Formula	Space group	Functional	Remark	Result
CaFeCoSb2	I-4m2	PBE	not the ground state	D_calc 6.400 g/cm3; ⟨d_NN⟩ 2.683 Å; lattice parameter a 4.350 Å; cell parameter along the c axis 10.92 Å; mean bond length between the Sb site and its 4 nearest neighbours 2.497 Å
orthorhombic Ti2Nb3CN4	Immm, #71	PBEsol	-	lattice parameter a 3.048 Å; lattice parameter b 4.321 Å; cell parameter along the c axis 15.40 Å; D_calc 7.245 g/cm3; ⟨d_NN⟩ 2.147 Å; minimum first-shell distance around N 2.141 Å